DFT results

Calculations on Ba2SrIn4O9 [#155] with HSE06 (remark: doubtful: it includes the strain energy of another functional's geometry) yield an energy relative to the composition-weighted average of Ba3In4O9 and Sr3In4O9 in their R32 forms of 14.02 meV atom⁻¹.